First-principles data

At the HSE06 level, LaAgAlIn (space group #216) shows a calculated energy gap of 0.0 eV. According to PBEsol, Ba2HfSe4 (space group I4/mmm) (+1.5% biaxial strain in the (001) plane) has a calculated energy gap of 0.3 eV. At the evGW0@r²SCAN level, Ga2S2Te (space group #109) shows a calculated energy gap of 3.7 eV. According to HSE12s+SOC, Ga3Al2P2Bi3 (space group #160) has a calculated energy gap of 0.0 eV. At the TPSSh level, InBN2 (space group #115) (+1.5% biaxial strain parallel to (110)) shows a calculated energy gap of 1.3 eV. At the HSE06 level, In7N3As3Sb (space group #44) shows a calculated energy gap of 0.0 eV. According to BEEF-vdW, MgZr3 (space group I4/mmm) (+1.5% biaxial strain in the (001) plane) has a calculated energy gap of 0.0 eV. According to HSE06, ordered In0.5Al0.5P0.5Sb0.5 (space group #156) (cell parameters taken from InAlAsSb) has a calculated energy gap of 0.5 eV.